We ran DFT (r2SCAN) on the Ni-O pair (Ni on Ru's site and interstitial O) in Ru (space group P63/mmc) (96-site supercell, 1.75 Å apart, sharing no host neighbours, O beside 3 Ru) and found that its closest O-Ru contact is 1.92 Å.
When gaseous Ni(C2Me2)(CO)3 (name: (2-butyne)tricarbonylnickel) is calculated with G0W0@ωB97X-D3(BJ)//ωB97X-D3(BJ) (remark: not checked against measurements), the binding energy of occupied level 19 counted down from the HOMO, degenerate levels counted once is 25.4 eV and the binding energy of occupied level 20 counted down from the HOMO, degenerate levels counted once is 34.6 eV.